1. Ba4OBr6 (P63mc): r2SCAN and r2SCAN+rVV10 refractive indices for light polarised (across c) 1.818, refractive indices for light polarised (along c) 1.825
2. La2BaGe2S8 (Cc, No. 9): r²SCAN refractive indices for light polarised (at θ = 68° from z and φ = 0° from x) 2.262, refractive indices for light polarised (along b) 2.280, refractive indices for light polarised (at θ = 22° from z and φ = 180° from x) 2.326
3. Zr3O3N2 (Cm, No. 8): r²SCAN refractive indices for light polarised (at θ = 51° from z and φ = 0° from x) 2.270, refractive indices for light polarised (at θ = 39° from z and φ = 180° from x) 2.344, refractive indices for light polarised (along b) 2.353
4. SnGaAgTe4 (I-4, No. 82): r²SCAN refractive indices for light polarised (across c) 3.226, refractive indices for light polarised (along c) 3.291
5. YBiMg2O6 (R3): r²SCAN refractive indices for light polarised (across c) 2.066, refractive indices for light polarised (along c) 2.012
6. ZnMgTe2 (I-42d, No. 122): r2SCAN and r2SCAN+rVV10 refractive indices for light polarised (across c) 2.488, refractive indices for light polarised (along c) 2.501
7. nickel(IV) oxide (NiO2) (P63mc, No. 186): r2SCAN and r2SCAN+U and r2SCAN+U+rVV10 refractive indices for light polarised (across c) 3.646, refractive indices for light polarised (along c) 2.091
8. barium hexafluorophosphate (Ba(PF6)2) (P1, No. 1): r2SCAN and r2SCAN+rVV10 refractive indices for light polarised (at θ = 29° from z and φ = −172° from x) 1.388, refractive indices for light polarised (at θ = 61° from z and φ = 0° from x) 1.396, refractive indices for light polarised (at θ = 86° from z and φ = 92° from x) 1.403
9. ZnMg2TeO6 (R3, No. 146): r²SCAN refractive indices for light polarised (across c) 1.898, refractive indices for light polarised (along c) 1.898
10. stillwellite-type calcium borophosphate: r²SCAN refractive indices for light polarised (across c) 1.666, refractive indices for light polarised (along c) 1.677
11. melilite-type ZnBa2Ge2OS6: r²SCAN refractive indices for light polarised (across c) 2.088, refractive indices for light polarised (along c) 2.131
12. ZnCa4O5 (I4, No. 79): r²SCAN refractive indices for light polarised (across c) 1.946, refractive indices for light polarised (along c) 1.935
13. Al17O21N3 (P1, No. 1): r²SCAN refractive indices for light polarised (at θ = 29° from z and φ = 103° from x) 1.775, refractive indices for light polarised (at θ = 63° from z and φ = −55° from x) 1.783, refractive indices for light polarised (at θ = 81° from z and φ = −150° from x) 1.790
14. BeMgTe2 (I-42d, No. 122): r2SCAN and r2SCAN+rVV10 refractive indices for light polarised (across c) 2.447, refractive indices for light polarised (along c) 2.431
15. PbLi2GeS4 (I-42m, No. 121): r²SCAN refractive indices for light polarised (across c) 2.584, refractive indices for light polarised (along c) 2.595
16. SnIn2ZnP4 (I-42m, No. 121): r²SCAN refractive indices for light polarised (across c) 3.185, refractive indices for light polarised (along c) 3.182
17. MgBa2AsP (Cmc21, No. 36): r2SCAN and r2SCAN+rVV10 refractive indices for light polarised (along a) 2.809, refractive indices for light polarised (along b) 2.730, refractive indices for light polarised (along c) 2.842
18. Cd4Te3Se (R3m, No. 160): r2SCAN and r2SCAN+rVV10 refractive indices for light polarised (across c) 2.713, refractive indices for light polarised (along c) 2.722
19. CdLi2GeS4 (Pmn21, No. 31): r²SCAN refractive indices for light polarised (along a) 2.181, refractive indices for light polarised (along b) 2.064, refractive indices for light polarised (along c) 2.148
20. Al2ZnSe3S (P1, No. 1): r²SCAN refractive indices for light polarised (at θ = 74° from z and φ = −132° from x) 2.318, refractive indices for light polarised (at θ = 29° from z and φ = −11° from x) 2.327, refractive indices for light polarised (at θ = 66° from z and φ = 131° from x) 2.332
21. Na2C2O4N8·3H2O (C2): r²SCAN refractive indices for light polarised (at θ = 21° from z and φ = 0° from x) 1.389, refractive indices for light polarised (along b) 1.583, refractive indices for light polarised (at θ = 69° from z and φ = 180° from x) 2.036
22. WAg2Se4 (I-42m, No. 121): r²SCAN refractive indices for light polarised (across c) 2.684, refractive indices for light polarised (along c) 2.524
23. InBa2SbSe5 (Cmc21, No. 36): r²SCAN refractive indices for light polarised (along a) 2.987, refractive indices for light polarised (along b) 2.623, refractive indices for light polarised (along c) 2.669
24. rubidium bromate (RbBrO3) (R3m, No. 160): r²SCAN refractive indices for light polarised (across c) 1.696, refractive indices for light polarised (along c) 1.564
25. AlInCu2Te4 (I-4, No. 82): r²SCAN refractive indices for light polarised (across c) 3.155, refractive indices for light polarised (along c) 3.114
26. Be2Ge2AsP3 (C2, No. 5): r²SCAN refractive indices for light polarised (at θ = 24° from z and φ = 0° from x) 3.130, refractive indices for light polarised (along b) 3.159, refractive indices for light polarised (at θ = 66° from z and φ = 180° from x) 3.176
27. lanthanum diphosphide (LaP2) (Cc, No. 9): r²SCAN refractive indices for light polarised (at θ = 60° from z and φ = 0° from x) 3.632, refractive indices for light polarised (at θ = 30° from z and φ = 180° from x) 3.685, refractive indices for light polarised (along b) 3.719
28. CsGeI3 (R3m): r²SCAN refractive indices for light polarised (across c) 2.617, refractive indices for light polarised (along c) 2.596
29. tellurium(IV) oxide (TeO2) (Pmc21, No. 26): r2SCAN and r2SCAN+rVV10 refractive indices for light polarised (along a) 2.303, refractive indices for light polarised (along b) 2.168, refractive indices for light polarised (along c) 2.086 [expt.: TeO2 (P41212): refractive index 2.26 (in the basal plane); TeO2 (tetragonal, P41212): refractive index 2.4295 (at 589 nm, along c)]
30. BaAg2SiSe3S (P1): r2SCAN and r2SCAN+rVV10 refractive indices for light polarised (at θ = 85° from z and φ = −134° from x) 2.415, refractive indices for light polarised (at θ = 49° from z and φ = 132° from x) 2.544, refractive indices for light polarised (at θ = 42° from z and φ = −39° from x) 2.620
31. AlGaMgTe4 (I-4, No. 82): r2SCAN and r2SCAN+rVV10 refractive indices for light polarised (across c) 2.642, refractive indices for light polarised (along c) 2.699
32. Al3GaN4 (Cm, No. 8): r²SCAN refractive indices for light polarised (along c) 2.101, refractive indices for light polarised (along b) 2.101, refractive indices for light polarised (at θ = 62° from z and φ = 0° from x) 2.142